formula  space group  case  functional  result
H4CrO2I2  Pmna  at 2.5 GPa  HSE06  net magnetization 0.44 μB/atom
HfGa2-type TiAl2  -  +2% biaxial strain in the (001) plane  PET-OMAD-S (machine-learned potential)  strain-induced change in total energy 7.852 meV atom⁻¹; mean biaxial stress (tension positive) 3.922 GPa
tetragonal intermetallic VMo5Sn2  P-4m2  -  r2SCAN+rVV10  average DOS within approximately ±0.2 eV of the Fermi level 0.561 states/eV per atom
trigonal Mg5BeS3Se3  P3m1  -  PET-MAD-S 1.6 (machine-learned potential)  C44 16.29 GPa; Poisson's ratio from the Hill-averaged bulk and shear moduli 0.340; polycrystalline longitudinal sound velocity 5.386 km/s; polycrystalline transverse sound velocity 2.655 km/s; Debye temperature from elastic wave velocities 311.9 K
tetragonal intermetallic Sr2Zn3Ga4Sn  P-4m2  -  PET-MAD-S 1.6 (machine-learned potential)  minimum optical phonon frequency ω_min at the Γ point (imaginary modes negative) 22.57 cm^-1
Cd2Hg3Se2TeS2  Pm  -  PET-OMAD-S+D3(BJ) (machine-learned potential)  formation energy per atom -0.27 eV per atom
D019 WCo3  P63/mmc  -  HISS  calculated band-gap energy 0.00 eV
BaSe2O  P-421m  -  M06-SX  calculated direct gap Eg,dir 1.500 eV